DFT results

SnNb in P213
functional: optPBE-vdW
volume: 21 Å³/atom

Ti4CN3 in Cmmm
functional: r2SCAN
volume: 10 Å³/atom